DFT results

DFT-PBE gives C1 Hf1 Si1 V1 [P4/mmm] a near-Fermi-level density of states (DOS, window half-width ≈ 0.2 eV) of 0.696 states/eV per atom and a mean Fermi speed of 2.939 10⁵ m/s.
DFT-r2SCAN predicts that Cu1 Nb1 Pt1 Ru1 [P4mm] has a near-Fermi-level density of states (DOS, window half-width ≈ 0.2 eV) of 0.279 states/eV per atom and a mean Fermi speed of 3.901 10⁵ m/s.
DFT-r2SCAN predicts that delta-titanium hydride has a near-Fermi-level density of states (DOS, window half-width ≈ 0.2 eV) of 0.554 states/eV per atom, a mean Fermi speed of 1.958 10⁵ m/s, a direction-averaged Drude plasma frequency of 2.953 eV and a direction-averaged ρλ of 10.77 10⁻¹⁶ Ω m².
DFT (LDA) predicts that ordered Zr₀.₅Hf₀.₅C [P4/mmm] has a near-Fermi-level density of states (DOS, window half-width ≈ 0.2 eV) of 0.143 states/eV per atom.
DFT-r2SCAN gives ordered AgIn₀.₅Ga₀.₅ [P4/mmm] a near-Fermi-level density of states (DOS, window half-width ≈ 0.2 eV) of 0.313 states/eV per atom, a direction-averaged Drude plasma frequency of 9.184 eV, an in-plane Drude plasma frequency of 9.376 eV, a bare c-axis plasma frequency ωp,c of 8.787 eV, a direction-averaged ρλ of 8.264 10⁻¹⁶ Ω m² and an ab-plane ρ × λ of 7.892 10⁻¹⁶ Ω m².
Experiment gives Cu (Fm-3m) a plasma energy of 9.3 eV (bulk, Drude parameter). DFT-PBEsol predicts that fcc copper has a near-Fermi-level density of states (DOS, window half-width ≈ 0.2 eV) of 0.298 states/eV per atom, a mean Fermi speed of 10.87 10⁵ m/s, a direction-averaged Drude plasma frequency of 9.078 eV and a direction-averaged ρλ of 6.523 10⁻¹⁶ Ω m².
SCAN gives CSi3 [R3m] a near-Fermi-level density of states (DOS, window half-width ≈ 0.2 eV) of 0.152 states/eV per atom and a mean Fermi speed of 6.644 10⁵ m/s.
RPBE gives hcp magnesium a near-Fermi-level density of states (DOS, window half-width ≈ 0.2 eV) of 0.350 states/eV per atom and a mean Fermi speed of 10.37 10⁵ m/s.